DFT results

We ran r2SCAN on melilite-type Ba₂CdGe₂O₇ and found that its Ge 4p PDOS per atom integrated over occupied states is 1.0, its mean energy of the filled germanium 4p states measured from the valence band edge is -3.25 eV, its O 2p PDOS per atom integrated over occupied states is 5.2 and its mean energy of the filled oxygen 2p states measured from the valence band edge is -1.61 eV.
We ran r²SCAN+U on GaCrCl2F (P4/mmm) and found that its Ga 4s PDOS per atom integrated over occupied states is 1.9, its mean energy of the filled gallium 4s states measured from the valence band edge is -4.62 eV, its Ga 4p PDOS per atom integrated over occupied states is 0.6, its mean energy of the filled gallium 4p states measured from the valence band edge is -4.59 eV, its Cr 3d PDOS per atom integrated over occupied states is 4.4 and its mean energy of the filled chromium 3d states measured from the valence band edge is -2.20 eV.